With optB88-vdW, we obtain for a neutral Se vacancy (site 1 of 4) in SnPt3Se8 (P-3m1) (36-atom cell, from the pure elements) (remark: doubtful: it includes the strain energy of another functional's geometry) a defect formation energy of 1.8 eV.
Calculations on NiSbTe (P2_13, #198) with r2SCAN+rVV10 yield a density of states within about 0.4 eV of the Fermi level of 0.474 states/eV per atom.
With TM, we obtain for a (100)-oriented film of Ru4Ni3 (≈8-Å-thick layer, film plane {221} in the underlying cubic frame, outermost Ru exchanged for Rh) a density of states within about 0.2 eV of the Fermi level of 1.471 states/eV per atom.
Calculations on a Zn2GaPN4(100) slab (I-4, #82) (thickness t = 4.5 Å) with HSE yield an electron affinity of 4.3 eV.
Calculations on the (110) surface of Cu2CdSiS2Te2 (Fmm2) (8.6 Å film) with HSEsol yield an electron affinity of 4.8 eV.
Calculations on Na substituting for Sr in SrPdBi2O6 (R3) (1 in 4) with AM05 yield a net spin moment of the cell of 0.999 μB and a largest spin moment on one atom of 0.121 μB.
With r2SCAN-L, we obtain for Mo substituting for Zn in ZnN6 (C2) (12.5% Mo) a net spin moment of the cell of 2 μB and a largest spin moment on one atom of 1.597 μB.
With r²SCAN, we obtain for the (10-10) surface of CaAuAl (P-62m) (12.3 Å film) a work function of 2.8 eV.